Calculated properties

crystal	method	Hf-O bond length to the leaving ligand in the reactant [Å]	overall Wiberg-Mayer bond order between the leaving ligand and the rest of the complex	k$_{rel}$ (relaxed force constant) of the bond undergoing dissociation [N/m]	Q$_{Bader}$(L), L = leaving ligand, reactant geometry [e]	D$_e$ to unrelaxed fragments [kJ mol⁻¹]
the gas-phase reaction Hf(OMe)3(OiPr) → Hf(OMe)3 + OiPr	PBE0-D3(BJ)	1.916	0.97	389	-0.67	511